Simulation summary

formula; space group; system; functional; remark; result
methylated amorphous SiO₂ with 2.8 Si-CH₃/nm² and 1.4 OH/nm² (model of SiOCH); -; bis(cyclopentadienyl)dihydridomolybdenum adsorbed, 1.45 nm² supercell; optB88-vdW//r2SCAN+rVV10; "not checked against measurements; one patch of a glass that a learned potential made; the slab may have a lower form"; molecular adsorption energy (negative if bound) -1.05 eV
wurtzite GaN; -; boron replacing gallium neighboring the fluorine interstitial, global-minimum configuration found for each charge state; DD-r2SCAN; not checked against measurements; "relaxation volume (charge 0) 0.8 Å³; slope of the formation energy with tensile biaxial strain in the (001) plane (charge 0) -113 meV/%; slope of the formation energy with tensile strain under uniaxial stress along [100] (charge 0, minimum over orientations) -110 meV/%; slope of the formation energy with tensile strain under uniaxial stress along [100] (charge 0, maximum over orientations) 105 meV/%"
Br-transfer step from adsorbed AlBr₃ to the Mo(110) surface, AlBr₃* → AlBr₂* + Br*; -; -; RPBE//rev-vdW-DF2; "the barrier may be too low, as DFT didn't follow the whole path; no saddle, as the path falls straight to the products; a reactant or product has no intact minimum"; energy of the proposed path's top relative to the gas-phase reactant -1.57 eV
(2×1)-reconstructed Si₀.₅Ge₀.₅(100) surface with each dimer atom terminated by one hydrogen atom; -; "etch step H(g) → H (on the site's neighbour Si), with none of the surface's bonds parted (the first reaction of H• near the Si-Si back bond of (*Si)2SiH2; once the site has reacted with 1 H2), at a site with one Si that starts bonded to Si at 2.35, Si at 2.36, Si at 2.39 and Ge at 2.41 Å, 1.22 nm² cell"; rev-vdW-DF2//r2SCAN+rVV10; "not checked against measurements; one random arrangement of the alloy"; reaction energy (from the separated reactants to the product) -0.94 eV
Cl in place of one Ru atom in the top plane of the Ru(0001) surface; -; Cl relaxes off the site; BEEF-vdW on rescaled rev-vdW-DF2 geometries; the same calculation in rev-vdW-DF2 missed its lab check on pure metals; "substitution energy (Cl taken from gaseous HCl minus ½ H2, Ru returned to solid Ru) -0.17 eV; segregation energy (from the like site 4.2 Å deep, negative if this site is favored) -4.62 eV"
SBr + F⁺ + 2e⁻ channel in the electron ionization of gas-phase SFBr; -; -; ωB97M-V//ωB97X-D3(BJ); not checked against measurements; thermochemical threshold energy at 0 K 20.93 eV
reaction W((CH3)3CN)* → W* + (CH3)3CN* on Si-terminated tetragonal WSi2(112); -; -; optB88-vdW//rev-vdW-DF2; "the same calculation in rev-vdW-DF2 missed its lab check; no saddle was found on the path"; energy of the proposed path's top above the adsorbed reactant 1.33 eV
zincblende AsGa; #216; oxygen replacing arsenic, charge +1, atom: Ga with 1 O at 2.02 Å and 3 As at 2.45 to 2.51 Å, 2.0 Å from the defect; HSE06 ΔSCF on r2SCAN geometries; "such values missed their lab check, which had only other elements; one k-point can split like atoms by about 0.3 eV"; core-level Ga 2p binding-energy shift (relative to the perfect crystal) 0.66 eV
polar orthorhombic (Pca21) ZrO₂ with Ge on 6.25% of the cation sites; -; film orientation (111), biaxial strain +1%, one Zr₃₀Ge₂O₆₄ SQS, switching path: uniform, via tetragonal; r2SCAN meta-GGA; not checked against measurements; "switching barrier 18.1 meV per formula unit; energy of the reversed state relative to the start, with the dopants left in place 14.0 meV per formula unit; spontaneous polarization (half the charge switched along c) 37.5 μC/cm²"
clean Co(0001); -; "bis(cyclopentadienyl)cobalt adsorbed on a full inhibitor layer of aniline (bound by aniline → C6H6N* + ½ H2; 2.0 per nm²), less one molecule per cell,, 1.47 nm² supercell"; rev-vdW-DF2//r2SCAN+rVV10; not checked against measurements; molecular adsorption energy (negative if bound) -1.03 eV
V_Ga + 2H complex near the amorphous HfO₂/amorphous InGa₃Zn₂O₈ interface; -; within non-crystalline InGa₃Zn₂O₈, 3.0 Å from interface no. 1; HISS; "one site in one model; includes a wider rearrangement of the stack; the passivant doesn't stay bonded at the defect; an unsure charge correction; not checked against measurements"; binding energy (positive if bound) relative to 2 free H atoms (Fermi level at mid-gap of amorphous InGa3Zn2O8) 9.25 eV
a-InGaZnO (In:Ga:Zn = 3:1:2); -; "O atom (bonded to 2 In and 2 Zn; 3.60 Å from the defect) at an O vacancy (charge +2; the missing O was bonded to 4 In; nearest metals In at 2.0 Å, In at 2.3 Å, In at 2.4 Å, In at 2.4 Å and Ga at 3.3 Å)"; HSE06 on r2SCAN geometries; "such values missed their lab check; a learned potential made the glass; includes a lasting rearrangement of the glass"; quadrupole coupling C_Q of ¹⁷O 2.38 MHz